DFT results

1. MgAuIn (F-43m), Cd substituting for In, 1 in 16: HISS (remark: doubtful) density of states within about 0.4 eV of the Fermi energy 0.381 states/eV per atom
2. Y$_{2}$Co$_{3}$Ge (R$\bar{3}$m, No. 166), Zr at the Y position ($\mathrm{Zr_{Y}}$), 1 of 8 replaced: HSE06 density of states within about 0.4 eV of the Fermi energy 0.477 states/eV per atom
3. Ru2NiCuAl2 (P4mm), neutral Ni-on-Cu antisite, 24-atom cell: HSE06 density of states within about 0.4 eV of the Fermi energy 0.575 states/eV per atom
4. Hf$_{3}$TaS$_{7}$Se (P3m1, No. 156), neutral vacant Hf site ($\mathrm{Va_{Hf}}$) (site 3 of 3), supercell size: 36 atoms: r²SCAN density of states within about 0.4 eV of the Fermi energy 0.289 states/eV per atom
5. Ir$_{2}$Si (Fm$\bar{3}$m, No. 225), As at the Si position ($\mathrm{As_{Si}}$), 1 of 8 replaced: LDA (VWN) density of states within about 0.4 eV of the Fermi energy 0.765 states/eV per atom
6. Cu2ZnAlSe4 (I-42m), Pb substituting for Al, 1 in 4: SCAN+rVV10 density of states within about 0.4 eV of the Fermi energy 0.454 states/eV per atom
7. NiAs-type PtSn, Au at the Sn position ($\mathrm{Au_{Sn}}$), 1 of 16 replaced: r²SCAN density of states within about 0.4 eV of the Fermi energy 0.346 states/eV per atom
8. Hf$_{2}$NbAl (P4/mmm, No. 123), neutral Nb on the Hf site ($\mathrm{Nb_{Hf}}$), supercell size: 32 atoms: r²SCAN+rVV10 density of states within about 0.4 eV of the Fermi energy 0.869 states/eV per atom
9. Au$_{4}$CuSn$_{3}$ (P$\bar{6}$m2, No. 187), Ni at the Cu position ($\mathrm{Ni_{Cu}}$), 1 of 4 replaced: optPBE-vdW density of states within about 0.4 eV of the Fermi energy 0.463 states/eV per atom
10. Hf2Pd (Fd-3m): WC density of states within about 0.4 eV of the Fermi energy 1.080 states/eV per atom
11. Pt$_{9}$Ag$_{2}$Au$_{4}$ (P$\bar{1}$, No. 2): r²SCAN density of states within about 0.4 eV of the Fermi energy 0.842 states/eV per atom
12. Fe$_{3}$Al (P4/mmm, No. 123), Mn at the Fe position ($\mathrm{Mn_{Fe}}$) (next to 2 Al and 12 Fe), 1 of 24 replaced: PBEsol (remark: doubtful: it relaxed to a cell whose proportions differ from the given one's by over 8%) density of states within about 0.4 eV of the Fermi energy 1.118 states/eV per atom, spin polarization P close to the Fermi level 35.06 %, net spin magnetic moment per cell 26.21 μB, maximum site-projected spin moment 2.173 μB